Calculations on the etch step (*Si)2SiBr2 + HCl(g) → (*Si)SiBr2Cl + *SiH (HCl breaking the Si-Si back bond; once the site has reacted with 1 Br2) on (2×1) Si(100) with one bromine atom chemisorbed on each atom of the surface dimers (simulation box with 1.18 nm² in-plane area) with r2SCAN+rVV10 (remark: includes the strain of a crowded layer; one ligand starts as a bridge to another atom) yield a change in zero-point energy from the adsorbed reactant to the transition state of -0.07 eV, a ZPE correction to the transition-state energy relative to the separated reactants of -0.03 eV, a vibrational zero-point correction to ΔE_ads of the unreacted molecule of 0.03 eV and a ZPE correction to ΔE_rxn (product relative to separated reactants) of 0.08 eV. With r2SCAN+rVV10, we obtain for vacancy-compensated Ca-doped Pca2₁ HfO2, Ca on 6.25% of cation sites and vacancies on 3.12% of O sites ((111) growth plane, +2% biaxial strain, disorder represented by a single quasi-random Hf30Ca2O62 supercell) an average anion off-centring along the polar direction, relative to the fluorite sites of 0.243 Å. With DD-PBE0 on HSE06 geometries, we obtain for Li on Ga's site in beta-Ga2O3 (space group C2/m) (charge +1, spin 3/2, on the Ga site with 4 O at a mean 1.84 Å, about Cs symmetry, nucleus: O with 3 Ga at 1.85 to 2.01 Å, 4.91 Å from the atom with the most spin, mean of 2 alike) (remark: the ground state is unsure) a ¹⁷O isotropic hyperfine coupling constant of -12.3 MHz, an anisotropic part b of the ¹⁷O hyperfine interaction (A∥ = a_iso + 2b) of -8.12 MHz, a nuclear quadrupole coupling constant of ¹⁷O of 3.24 MHz and a net spin within the atom's Voronoi cell of 0.137 electrons. Calculations on the aqueous cleavage of the Si-O bond of SiF3-OSi(OH)3 (a cluster model of SiO2) by acid hydrolysis with H3O⁺ (4 further explicit waters, etchant at 1 mol/L, associative path) with LC-ωPBE-D3(BJ)/SMD//B3LYP-D4 (remark: this method missed its lab check; the change with temperature is unreliable; probably too high, as the hydronium must stay beside the bond) yield a log10(k_Eyring/s⁻¹) per bond at 80 °C with 1 mol/L etchant of 3.6 and a log10(k_Eyring/s⁻¹) per bond at 160 °C with 1 mol/L etchant of 3.3. Calculations on In on Sn's site next to N on O's site in α-SnO (space group P4/nmm) (charge 0, Cs symmetry, local vibrational mode: the 2nd highest of 2) with DFT-r2SCAN (remark: its lab check passed, but had no case like this) yield a harmonic frequency of 573 cm^-1 and a localised-mode wavenumber in the harmonic approximation for ¹⁵N rather than ¹⁴N on the defect's N site of 560 cm^-1. With r2SCAN+rVV10, we obtain for a single W adatom on Cu(100) with Mg in a quarter of its top layer (remark: functionals disagree on its spin; the added element's arrangement is assumed) a shortest adatom–Cu bond length at the saddle point of the hop with the lowest activation energy of 2.39 Å, an adatom z coordinate at the saddle point of the easiest hop, with the clean surface's topmost atom at z = 0 of 1.70 Å, a QTAIM (Bader) charge at the saddle point of the lowest-barrier hop of -0.35 e and an absolute Hirshfeld spin moment of the adatom at the saddle point of the easiest hop of 4.11 μB. Calculations on Be migration by the vacancy mechanism in MoC (space group P-6m2) (on C's site, paired with a vacancy of C, rich limits set by the pure elements or spontaneous vacancies, ignoring other compounds) with PBEsol on r2SCAN geometries (remark: the same calculation in r2SCAN missed its lab check; diffusion in real samples may be far faster) yield an Ea for diffusion, equilibrium cv, Mo-rich of 3.59 eV and an Ea for diffusion, equilibrium cv, C-rich of 4.04 eV. With DFT-HSE06, we obtain for a N-on-O substitution paired with the Mg vacancy in MgO (magnesium monoxide) (charge +1, spin 1, about Cs symmetry, nucleus: O with 5 Mg at 1.98 to 2.07 Å, 2.54 Å from the atom with the most spin, mean of 2 alike) a p contribution to the site's PAW-sphere spin magnetisation of 0.046 electrons. With transition-state theory with Eckart tunneling on PW6B95-D3(BJ)//ωB97X-D3(BJ), we obtain for the gas-phase ligand exchange Cu(dmap)2 + SiH2I2 → Cu(dmap)I + SiH2IOCH(CH2N(CH3)2)(CH3) (dmap: 1-dimethylamino-2-propoxide) (remark: not checked against measurements; part of the path wasn't followed, so the barrier may be higher; overstated, as the saddle lies below the reactants) a log10 of the bimolecular rate constant in cm³/(molecule·s) at 100 °C (high-pressure limit) of -9.7, a log10 of the bimolecular rate constant in cm³/(molecule·s) at 200 °C (high-pressure limit) of -10.1, a log10 of the bimolecular rate constant in cm³/(molecule·s) at 300 °C (high-pressure limit) of -11.1 and a log10 of the bimolecular rate constant in cm³/(molecule·s) at 400 °C (high-pressure limit) of -11.9. Calculations on Mn diffusion by exchange with a vacancy in Mo3Al (space group Pm-3n) (at a Mo lattice site with a paired Mo vacancy, rich limits bounded by the pure elements or by spontaneously forming vacancies, no competing compounds included) with optB86b-vdW on r2SCAN geometries (remark: the same calculation in r2SCAN missed its lab check; an upper bound; diffusion in real samples may be far faster) yield an Ea for diffusion, equilibrium cv, Mo-rich of 6.05 eV and an Ea for diffusion, equilibrium cv, Al-rich of 5.75 eV. Calculations on a C-on-N substitution paired with a Si-on-B substitution in h-boron nitride (space group P63/mmc) (at the measured lattice, charge +1, spin 1/2, about Cs symmetry, nucleus: N with 3 B at 1.43 to 1.46 Å, 3.21 Å from the atom with the most spin, mean of 2 alike) with r2SCAN on HSE06 geometries yield a CQ(¹⁴N) of -0.18 MHz and a net spin within the atom's Voronoi cell of 0.016 electrons. With rev-vdW-DF2, we obtain for the surface reaction cyclo[CH(SiCl2)CHCHCHCH](ads) → cyclo[CH(SiCl)CHCHCHCH](ads) + Cl(ads) on Ti5Si3(0001) with mixed Si/Ti termination (remark: this method missed its lab check; the program warned about an electronic state; the path may rise further; only an estimate, as no saddle converged; the top lies below the separated reactants or products) a forward activation barrier from the adsorbed reactant of -0.08 eV. With a mean-field microkinetic model on r2SCAN+rVV10//rev-vdW-DF2 (worse than guessing on published processes), we obtain for Ru thermal ALD on Ru(10-11) with Ru(DMBD)(CO)3 as precursor, O3 as first co-reactant and H2 as second co-reactant (doses: 10 Pa for 2 s then 100 Pa for 10 s then 100 Pa for 10 s, with 5 s purges, dmbd: 2,3-dimethylbutadiene) (remark: this model missed its lab check; the precursor already loosens a ligand as it lands; the model has no sink for the precursor's carbon, so any that stays limits growth; saturation is unsure, as dense layers rebuild the surface; self-limited growth) a net Ru gain per ALD cycle at a substrate temperature of 100 °C of 1.5 atoms/nm², a net Ru gain per ALD cycle at a substrate temperature of 300 °C of 2.6 atoms/nm² and a net Ru gain per ALD cycle at a substrate temperature of 400 °C of 2.8 atoms/nm². Calculations on Hg on C's site in C (space group Fd-3m) (charge 0, spin 1, about C2v symmetry, nucleus: C with 3 C at 1.47 to 1.51 Å and 1 Hg at 1.91 Å, 3.14 Å from the atom with the most spin, mean of 2 alike) with PBEsol on HSE06 geometries yield a carbon-13 contact hyperfine coupling of 2.72 MHz, a dipolar ¹³C hyperfine coupling constant T (A∥ = a_iso + 2T) of 7.18 MHz and a net spin within the atom's Voronoi cell of 0.127 electrons. Calculations on one Zr atom on free-standing monolayer 1T-TiS2 with one S vacancy in the upper face with rev-vdW-DF2 on r2SCAN+rVV10 geometries (remark: not checked against measurements; the atom pulls one of the sheet's from its place; a trap on the path costs more to leave; from below, a trap on the path costs more to leave; assumes that the spin changes freely) yield an out-of-plane diffusion barrier across the sheet from the top side, from the landing site of 0.68 eV and an activation energy for passing through the sheet from below, starting from the landing site of 0.73 eV. Calculations on a N-on-O substitution in ferroelectric orthorhombic hafnium(IV) oxide (at the O site with 4 Hf neighbors (average distance 2.18 Å), spin moment 0 μB in the +5 charge state and 1 μB in the +4 charge state, with the +4 charge state in a metastable structure) with HISS (remark: it has rearranged away from the named sites; one charge is never the lowest (negative U); an unsure charge correction; a lower structure may be missing; such values missed their lab check) yield a full width at half maximum of the emission band at 0 K for electron capture at charge +5 of 0.43 eV and a FWHM at 0 K of the luminescence from hole capture by a centre of charge +4 of 0.49 eV. Calculations on a Se-on-O substitution in α-niobium(IV) oxide (Wyckoff position 16f, coordinated by 3 Nb at 2.04 Å on average) with DFT-r2SCAN yield a d_min(Se–Nb), q = 0 of 2.41 Å and an off-center distance of the Se dopant, charge state 0 of 0.11 Å. Calculations on the aqueous cleavage of the Si-P bond of SiH2(OH)-PH2 (a cluster model of phosphorus-doped silicon) by water (helped by NH3) (3 further explicit waters, etchant at 1 mol/L, associative path) with ωB97M-V/SMD//B3LYP-D4 (remark: this method missed its lab check; the change with temperature is unreliable) yield a Δ‡G at 80 °C (greatest increase from the reactants or any preceding local minimum) of 62.6 kJ/mol and a log10(k_Eyring/s⁻¹) per bond at 80 °C with 1 mol/L etchant of 3.6. Calculations on 1H-WS2 monolayer (free-standing) with two nearest-possible S vacancies on opposite faces, plus one Br atom with rev-vdW-DF2 on r2SCAN+rVV10 geometries (remark: barely checked against measurements) yield an energy required to remove the atom from its most stable site to the free-atom state of 2.62 eV, an energy relative to ½ Br2, at its deepest site of -1.38 eV and a ΔE vs a pristine-sheet adatom (deepest site) of -1.81 eV. Calculations on the band of the bend of CH bonded to two C and Co (mixed with the C-C stretch of CH bonded to two C and Co; the 4th highest in wavenumber of 6 such; 2 modes per cell) at the reacting site after the step CoCp(CO)2 → Co(C5H5)(CO)* + CO* on bare Rh(111) (1.0 nm² cell) with DFT-PBEsol (remark: not checked against measurements; the product may have lower forms) yield an IR intensity per cell with the field normal to the surface of 0.6 km/mol. With RPBE, we obtain for a single Ru adatom on Mo(110), with half a layer of O in threefold hollows (2×1) (including any reaction with the surface) (remark: the same calculation in r2SCAN+rVV10 missed its lab check; may include a change of the surface itself; it reacts with the surface, and a lower structure may well be missing) an energy gain on adsorption of an isolated atom, E(slab) + E(free atom) − E(adatom/slab) of 4.74 eV. With HSE06 on r2SCAN geometries, we obtain for a Ga atom (bonded to 4 O; 2.92 Å from the defect) at interstitial H (charge -1; as H on metal; nearest metals Ga at 1.6 Å, Ga at 2.3 Å, Ga at 2.8 Å, Ga at 2.9 Å and Zn at 3.0 Å) in non-crystalline Ga-Zn oxide of metal composition Ga:Zn = 5:1 (remark: such values missed their lab check; a learned potential made the glass; usually not the lowest form at this charge) a ⁷¹Ga quadrupole coupling constant (C_Q) of -12.0 MHz. Calculations on the aqueous equilibrium [Au(C3H3O4)(H2O)] ⇌ [Au(C3H3O4)(OH)]⁻ + H⁺ (ligand, in any protonation state: malonate) with PBE0-D3(BJ)/SMD//B3LYP-D4 with 12 explicit outer waters (remark: the same calculation in ωB97M-V/SMD missed its lab check; the method's mean absolute error on like measurements is 2.2 log units) yield a pK_a at 25 °C of 4.9. Calculations on H on PtSi(011) (b < a < c), Si-terminated and precovered with 10.1 Si adatoms/nm² (slab area 1.58 × 10⁻¹⁴ cm² per cell) with rev-vdW-DF2 yield a d_min(H–Si), adsorbate H to surface Si of 1.51 Å. Calculations on diffusion of the pair of substitutional Ti and a vacancy on Al sites along the Σ3 (111)[1-10] symmetric tilt grain boundary in CsCl-type RhAl with RPBE (remark: not checked against measurements) yield a ΔE_seg (reference: same defect in bulk RhAl, negative = segregation favored) of -0.98 eV. Calculations on a Ge atom (bonded to 1 Si at 2.42 Å and 2 Ge at 2.45 to 2.60 Å; 2.0 Å from the defect's centre; 4.9 Å into the Si0.5Ge0.5 from the interface) at a Si vacancy (charge 0; 3.5 Å into the Si0.5Ge0.5 from the interface) in a stack of heteroepitaxial Si0.5Ge0.5 on Si(001) constrained to the substrate's in-plane lattice constant with DFT-HSE06 (remark: one small model of the interface) yield an IAO atomic charge of germanium in the electronic ground state of -0.04 e. With DFT (LDA), we obtain for a single layer of NbOI2-type NbOI2 (at +2% strain along the halogen-bridged axis with the other axis held, in a form with no polar shift, on the polar form's lattice) (remark: not checked against measurements; it has no polar well) an energy relative to the polar phase of 0.0 meV per 8-atom cell. With DFT-r2SCAN, we obtain for a Be-on-Al substitution paired with a Si-on-Al substitution in AlN (aluminium nitride) (most favourable atomic arrangement for each defect charge) (remark: not checked against measurements) a trace of the relaxation volume tensor for q = +1, EF at the VBM of -5.0 Å³, a relaxation volume in charge state +1 with the Fermi level at the conduction band minimum of 1.8 Å³, a linear strain dependence of the formation energy under in-plane biaxial tension on (001), defect charge +1, Fermi level pinned at the valence band edge of 235 meV/% and a strain derivative of the defect formation energy under uniaxial tension along [100], charge state +1, Fermi level at the VBM of 84 meV/%. Calculations on the band of the wag of SiH2 bonded to two O (mixed with the antisymmetric Si-O stretch of O bonded to Ga and Si; one mode per cell) at the reacting site after the step O-H* + O-SiH2(NHtBu)* → (O)2SiH2* + tBuNH2 (earlier: SiH2(NHtBu)2 binds at O-H and loses NHtBu as tBuNH2) on a-InGaZnO4 with 6.9 surface OH sites per nm² (computational cell 1.2 nm² in area) with DFT-PBEsol (remark: such values missed their lab check in r2SCAN+rVV10; one small patch, and a learned potential made the glass; the product may have lower forms) yield a harmonic vibrational frequency of 890 cm^-1. With ωB97M-V//ωB97X-D3(BJ), we obtain for the reaction of TaI5 with Si2H6 to form Ta(SiH3)I4 and SiH3I in the gas phase (remark: not checked against measurements) a molar Gibbs energy change on reaction at 100 °C and a pressure of 1 bar of 9.0 kJ/mol, a molar Gibbs energy change on reaction at 200 °C and a pressure of 1 bar of 7.9 kJ/mol, a molar Gibbs energy change on reaction at 300 °C and a pressure of 1 bar of 6.8 kJ/mol and a molar Gibbs energy change on reaction at 400 °C and a pressure of 1 bar of 5.8 kJ/mol. With DFT-PBEsol, we obtain for polar orthorhombic HfO2 with Sn substituting for 6.25% of the cations (ε = 0% (biaxial), (111) film, Hf30Sn2O64 SQS supercell, uniform P reversal, oxygen moving across the cation planes via a Pbcm structure) (remark: the same calculation in r2SCAN+rVV10 missed its lab check; real films switch at far lower fields) a theoretical intrinsic coercivity from the steepest slope of the polarization-reversal path, forward of 17.5 MV/cm and an intrinsic Ec from the steepest slope of the path (backward) of 17.8 MV/cm. With DFT-r2SCAN, we obtain for a B-on-Ga substitution paired with a Ga interstitial in GaN (gallium mononitride) (charge 0, Cs symmetry, local vibrational mode: the 3rd highest of 4, in a phonon gap) (remark: its lab check passed, but had no case like this) a harmonic frequency of 430 cm^-1, an ω_harm (defect B: ¹¹B → ¹⁰B) of 435 cm^-1 and a harmonic vibrational frequency with one ¹⁴N atom 1.32 Å from the defect's B replaced by ¹⁵N of 424 cm^-1.